First-principles data

Calculations on the initial uptake of SiH3Cl with no inhibitor on adsorbate-free Si(100) with dimers buckled in a p(2×2) pattern relative to a-SiO2 (OH coverage 4.1 nm⁻²) (precursor partial pressure 10 Pa) with transition-state theory on rev-vdW-DF2//r²SCAN+rVV10 (no better than guessing on published processes) (remark: this method missed its lab check on sticking probabilities; first steps on ideal surfaces, not a film's selectivity; one patch of a glass that a learned potential made; the limits are for a further step that takes 1 s or no time; the slab has a lower form; this approach missed its lab check on selectivity) yield a lower limit of the log10 uptake rate ratio (bare Si/SiO2) at 600 °C of 3.7 and an upper limit of log10 selectivity (ratio of uptake rates) for bare Si over SiO2 at 600 °C of 4.8.